First-principles data

tetragonal Ga3CuP2Se2 (space group No. 115) by r2SCAN → directionally averaged hole effective mass (harmonic mean) 0.312 m_e, GH 42.11 GPa, VRH-averaged elastic modulus E 107.3 GPa, elastic tensor component C11 149.6 GPa, elastic tensor component C12 31.39 GPa
monoclinic HgCPN (space group No. 11) by r²SCAN+SOC → electron band mass 0.86 m_e
monoclinic BiAg3Se4 (space group No. 12) by LAK → computed band gap 0.00 eV
orthorhombic NiZrHfSi3 (space group No. 38), at the lattice parameters of HfTiNiSi3 by vdW-DF3-opt2 → DOS within ~0.2 eV of EF 0.554 states/eV per atom
cubic CuWTaTi (space group No. 216) by rSCAN → DOS within ~0.2 eV of EF 0.868 states/eV per atom, average electron speed at the Fermi level 3.375 10⁵ m/s
tetragonal Ca2BaSiO5 (space group No. 111) by PBEsol → formation enthalpy -2.92 eV atom⁻¹
orthorhombic PdTl2Cl3Br (space group No. 38) by vdW-DF-cx → average volume per atom 30.3 A^3/atom
rhombohedral AlZnAsS (space group No. 160), under biaxial strain of +2% in the (10-10) plane by PET-MAD-S 1.6 (machine-learned potential) → average volume per atom 21.9 A^3/atom